Calculations on substitutional Al on the Zn site neighboring substitutional N on the O site (AlZn–NO) in InGaZnO₄ (P2/m) (atomically ordered alloy) with hybrid DFT (HSE06) (remark: shallow levels aren't counted) yield a lowest stable charge of 0 e.
With DFT (r2SCAN), we obtain for the (110) surface plane of ZnPdPt₂O₆ (Cmmm) (a half-occupied layer of ZnPt termination above 2 O) a computed gap at face of 0.13 eV.
With DFT (r2SCAN), we obtain for the (111) surface plane of Sc₂Ti₂O₇ (C2/m) (O termination above O and Sc, from the bulk band edges) an ionization potential of 7.08 eV.
With DFT (r2SCAN), we obtain for a chemically disordered alloy of Zr₀.₈₇₅Ti₀.₁₂₅O₂ (P2₁/c) a mean nearest neighbour distances (Zr–O) of 2.16 Å and a mean nearest neighbour distances (Ti–O) of 2.09 Å.